conversion of surface-bound cyclo[C(CHCH3)CHCHCHCHCH] to cyclo[C(CHCH2)CHCHCHCHCH] by O adatoms, with OH* as co-product, on Mo(110); optB88-vdW//rev-vdW-DF2 (remark: not checked against measurements); ΔE of reaction with adsorbates at infinite separation 0.46 eV